{"compound": "Sc8C3N", "space_group": "R-3m", "method": "r²SCAN", "lightness (L*)": 63, "a* (CIELAB colour)": 10, "CIELAB b* (+ yellow, − blue)": 5, "CIELAB chroma": 11}
{"compound": "CrSAt", "space_group": "Pmmn", "method": "r²SCAN+rVV10", "me* [mₑ]": 0.78}
{"compound": "Na4PuO4(OH)3·2H2O", "space_group": "P-1", "method": "r²SCAN", "μ_0M_s [T]": 0.051}
{"compound": "Ni3Cr2TiP6O24", "space_group": "R3", "method": "r²SCAN+U", "net magnetic moment μ [μ_B/atom]": 0.06}
{"compound": "UBrF2", "space_group": "Cmcm", "method": "r²SCAN+U shifted to the HSE06 gap", "refractive index at 589 nm for light polarized along a": 1.88, "refractive index along the b axis at 589 nm": 2.00, "index of refraction along c at a wavelength of 589 nm": 1.81}
{"compound": "Ti3Zr3SiAs2", "space_group": "P-62m", "method": "r²SCAN", "bare intraband plasma frequency ħω_p [eV]": 1.85, "first (lowest) plasmon energy [eV]": 18.64, "LSPR quality factor −ε′/ε″ (λ = 633 nm)": 0.29, "solar-weighted absorptance of an optically thick sample [%]": 43, "luminous transmittance T_lum for a 10 nm thin film [%]": 27, "spectral width of the hyperbolic regime [eV]": 0.00}
{"compound": "Ir3La2Ca3O14", "space_group": "C2/m", "method": "HSE06", "theoretical VBM–CBM gap [eV]": 0.00}
{"compound": "Zn17ZrY", "space_group": "R3m", "method": "r²SCAN", "remark": "metallic, and in good metals electrons carry most of the heat", "B/G": 1.53, "longitudinal acoustic velocity [km/s]": 5.07, "vt [km/s]": 3.00, "mean sound velocity vm [km/s]": 3.32, "Debye temperature TD [K]": 400, "κL,min [W m⁻¹ K⁻¹]": 1.0}